DFT results

formula	space group	case	method	remark	result
AlN, layered hexagonal, buckling suppressed by constraint, cation-site dopants Zn (16.7%) and Si (16.7%)	-	in-plane cell vectors of the wurtzite phase's (0001) plane scaled by +1% biaxial strain, one special quasi-random Al32Zn8Si8N48 cell	PBEsol	not checked against measurements	relative energy with respect to the wurtzite film 405.5 meV per formula unit
amorphous Ga-Zn oxide (Ga:Zn = 1:5)	-	O atom (bonded to 4 Zn; 3.03 Å from the defect) at an O vacancy holding one H (charge -1; as H on metal; the missing O was bonded to 4 Zn; nearest metals Zn at 1.9 Å, Zn at 2.0 Å, Zn at 2.1 Å, Zn at 2.2 Å and Zn at 3.4 Å)	HSE06 on r2SCAN geometries	such values missed their lab check; a learned potential made the glass; it may ionize in a larger cell; metals trap two of the electrons, and in HSE06 such forms are almost never as stable as charge +1	¹⁷O quadrupole coupling C_Q (eQV_zz/h) 1.18 MHz
SiH3SiH2 adsorbed on Ni-terminated δ-Ni2Si(100) (axes b < a < c) precovered with 2.9 CH2CHCH2 per nm²	-	cell cross-section 1.05 nm^2	rev-vdW-DF2	the layer rearranges into a higher form than its reference, and a lower one may exist; an adsorbate has partly split	Bader charge on the adsorbate (net) 0.24 e; adsorption-induced work function change 0.06 eV; highest harmonic vibrational frequency of the adsorbate 2117 cm⁻¹
clean (010) face of beta-Ga2O3	-	etch step *Ga + *OH + HCl(g) → *Ga-Cl + H2O(g) (HCl turning OH into H2O; once the site has reacted with 1 HCl), supercell cross-section 1.37 nm²	r2SCAN+rVV10	the surface is metastable, as it has a lower form	zero-point contribution to the activation barrier measured from the adsorbed reactant -0.02 eV; ZPE correction to the transition-state energy relative to the separated reactants 0.02 eV; ZPE(adsorbed reactant state) − ZPE(separated reactants) 0.03 eV; ZPE correction to the reaction energy (separated reactants → separated products) 0.04 eV
non-crystalline InGaZnO4 formed by cooling at 3 kelvin per picosecond	-	Zn atom (bonded to 4 O; 2.91 Å from the defect) (the higher in shift of 2 such) at an O vacancy with one H 3.6 Å away (charge -1; as H on metal; the missing O was bonded to 2 In and 1 Zn; the metals nearest to the vacant site are Zn at 1.4 Å, Ga at 1.5 Å, In at 2.4 Å, Zn at 2.9 Å and Zn at 3.5 Å)	r2SCAN	not checked against measurements; a learned potential made the glass; metals trap two of the electrons, and in HSE06 such forms are almost never as stable as charge +1; without the cell's charged background, about 0.2 eV higher per unit of positive charge; with the core hole its sign may differ	initial-state zinc 1s core-electron binding energy minus its mean value in the film without defects 0.40 eV; initial-state chemical shift of the Zn 1s XPS binding energy from the same atom's defect-free value 0.26 eV
amorphous ternary oxide containing gallium and zinc in a mole ratio of 2 to 1	-	Ga atom (bonded to 4 O at 1.82 to 1.86 Å) (the lower in coupling of 2 such), defect-free quenched configuration #3	r2SCAN	such values missed their lab check; a learned potential made the glass	⁷¹Ga quadrupolar coupling constant C_Q 10.1 MHz; electric field gradient asymmetry parameter 0.46
the gas-phase protolysis TaBr5 + (CH3)2NNH2 → Ta(CH3N(CH3)NH)Br4 + HBr	-	-	ωB97M-V//ωB97X-D3(BJ)	this method missed its lab check on activation energies	enthalpy of the singlet transition state relative to the separated reactants at 298 K -10.8 kJ mol⁻¹
wurtzite AlN	P6_3mc	C_N–Si_Al complex, charge +1, spin 1/2, about Cs symmetry, nucleus: Al with 3 N at 1.86 to 1.87 Å and 1 C at 2.11 Å, 2.11 Å from the atom with the most spin	HSE06	-	e²qQ/h of ²⁷Al 14.0 MHz; asymmetry parameter η 0.18; atomic spin population (Voronoi partitioning) 0.076 electrons; Ns↑ − Ns↓ in the atom's PAW sphere 0.003 electrons; p contribution to the site's PAW-sphere spin magnetisation 0.033 electrons; d-projected spin magnetization within the atom's PAW sphere 0.015 electrons
amorphous oxide with a metal composition of In:Ga:Zn = 3:1:1	-	mean spectrum of 8 random O atoms, quenched, defect-free, sample ID 8, 1 eV broadening applied, energy calibrant: measured ZnO peak	r2SCAN with a full core hole	not checked against measurements; a learned potential made the glass	absolute height of the 1st of 2 peaks in the oxygen K-edge absorption spectrum 0.91 Mb; absolute height of the 2nd of 2 peaks in the oxygen K-edge absorption spectrum 0.74 Mb
free-standing hexagonal BN monolayer with one N atom replaced by Hf	-	-	r2SCAN+rVV10	the same atoms are lower as another defect; depends on the cell's size; not checked against measurements	formation energy when neutral (from hcp Hf and N2 gas) 10.82 eV
amorphous SiO_x (x = 1.5) in a supercell of composition Si44O66	-	reaction Si-Si + HCl → Si-Cl + H-Si of one molecule with one Si-Si bond, lowest among the bonds of this kind examined	PBE0-D3(BJ) on r2SCAN+rVV10 geometries	the same calculation in r2SCAN+rVV10 missed its lab check on reaction energies; the glass is a bond-switching model	ΔE_rxn (vs. free molecule + empty glass, negative = favourable) -1.06 eV
threefold-coordinated Ge with two Si and one Ge neighbours and an unpaired dangling bond, near SiO2 on relaxed Si0.5Ge0.5(001)	-	0.5 Å into the Si0.5Ge0.5 from interface 2, total charge 0, reaction: Ge-H + H2O → Ge-OH + H2	r2SCAN + harmonic transition-state theory	one path at one site in one model; only H's modes are counted; no tunnelling; not checked against measurements	forward kinetic isotope effect, kH/kD, at 125 °C 4.2; forward kinetic isotope effect, kH/kD, at 400 °C 2.6
reaction Rh(cod)(Cp)* + O* → Rh(cyclo[CCH2CH2CHCHCH2CH2CH])(Cp)* + OH* on Rh(211) precovered with 7.9 O per nm²	-	1.78 nm² cell, cod: 1,5-cyclooctadiene	r2SCAN+rVV10//rev-vdW-DF2	the same calculation in rev-vdW-DF2 missed its lab check on clean surfaces' barriers; the surface itself rearranges; the layer rearranges into a higher form than its reference, and a lower one may exist; an adsorbate's ring lies on the surface, and has nearly left its metal; the barrier may be too high, as the path starts above the reactants' lowest state; the slab's lower magnetic state isn't used	activation barrier from reactants adsorbed at infinite separation 1.65 eV
Si2H6/RhSi(011) (MnP-type, b < a < c setting, Si-terminated) with 8.8 Cl/nm² preadsorbed	-	cell cross-section 1.58 nm^2	RPBE//rev-vdW-DF2	the same calculation in rev-vdW-DF2 missed its lab check on clean surfaces; an adsorbed state may be short-lived	ΔE_ads (negative for stable adsorption) 0.29 eV
aqueous half-reaction [Fe(C3H4N2)(H2O)5]³⁺ + e⁻ → [Fe(C3H4N2)(H2O)5]²⁺	-	ligand, in any protonation state: pyrazole	LC-ωPBE-D3(BJ)/SMD//B3LYP-D4 with no outer waters and a literature proton hydration energy	the same calculation in ωB97M-V/SMD missed its lab check; the method's mean absolute error on like measurements is 0.44 V	E° vs SHE 1.84 V
CH3O on CO-precovered Ru(0001) (9.8 CO/nm²)	-	cell cross-section 1.02 nm^2	rev-vdW-DF2	-	Bader charge on the adsorbate (net) -0.35 e; adsorption-induced work function change -0.38 eV; highest harmonic vibrational frequency of the adsorbate 3073 cm⁻¹